Calculated properties

amorphous LuScO3 on 4H-SiC by r²SCAN with hybrid band edges (remark: a learned potential made the glass; this method failed a lab check: barrier for electrons) → electron barrier 0.487 eV
YSi (001)/CaTiO3 (010) interface by r²SCAN+rVV10 with HSE06 band edges (remark: this method failed a lab check: a barrier's change between two metals on one substrate) → electron barrier 0.23 eV, hole barrier 3.70 eV
Ir (111)/hexagonal BN (0001) interface by r²SCAN+rVV10 with HSE06 band edges (remark: this method failed a lab check: a barrier's change between two metals on one substrate) → electron barrier 3.43 eV, hole barrier 2.08 eV
NbRh3 (111)/MgF2 (101) interface by r²SCAN+rVV10 with HSE06 band edges (remark: this method failed a lab check: a barrier's change between two metals on one substrate) → electron barrier 3.51 eV, hole barrier 6.13 eV
a-Si0.7Ti0.3O2/GaN by r²SCAN with hybrid band edges (remark: a learned potential made the glass; this method failed a lab check: barrier for electrons) → electron barrier 1.641 eV
RuAl (100)/InSe (0001) (P63/mmc) interface by r²SCAN+rVV10 with HSE06 band edges (remark: this method failed a lab check: a barrier's change between two metals on one substrate) → electron barrier 0.54 eV, hole barrier 0.58 eV
Zr2Si on Si(111) by r²SCAN with HSE06 band edges → electron barrier 0.42 eV, hole barrier 0.70 eV
single-layer SnO/NiTe2 by r²SCAN+rVV10 with HSE06 band edges (remark: this method failed a lab check: a barrier's change between two contacts, against spectra) → electron barrier 2.06 eV, hole barrier 1.929 eV
P63/mmc Pt2B(0001) on P-43m Cu3TaSe4(110) by r²SCAN+rVV10 with HSE06 band edges (remark: this method failed a lab check: a barrier's change between two metals on one substrate) → electron barrier 1.27 eV, hole barrier 1.12 eV
Ti (0001)/MgO (110) by r²SCAN+rVV10 with HSE06 band edges → electron barrier 2.25 eV
CoSi2 (111)/Ba3P2O8 (0001) interface by r²SCAN+rVV10 with HSE06 band edges (remark: this method failed a lab check: a barrier's change between two metals on one substrate) → electron barrier 5.96 eV, hole barrier 1.10 eV
Sm on GaP(110) by r²SCAN with HSE06 band edges (remark: this method failed a lab check: a barrier's change between two contacts on one III–V crystal; this method failed a lab check: a barrier's change between two nitrides or other such compounds on Si or Ge; 4f levels left out) → electron barrier 1.04 eV, hole barrier 1.19 eV
YIr2 (110)/Ba2TiO4 (10-1) interface by r²SCAN+rVV10 with HSE06 band edges (remark: this method failed a lab check: a barrier's change between two metals on one substrate) → electron barrier 1.86 eV, hole barrier 3.90 eV
Sr2Nb5O9 (001)/SrAs (10-10) interface by r²SCAN+rVV10 with HSE06 band edges (remark: this method failed a lab check: a barrier's change between two metals on one substrate) → electron barrier -0.02 eV, hole barrier 0.59 eV
YPd3–AlGaN2 (0001) interface by r²SCAN with HSE06 band edges (remark: this method failed its lab check) → electron barrier 1.90 eV, hole barrier 2.29 eV
VCoSi–GaAs (001) interface by r²SCAN with HSE06 band edges (remark: this method failed its lab check) → electron barrier 0.73 eV, hole barrier 0.50 eV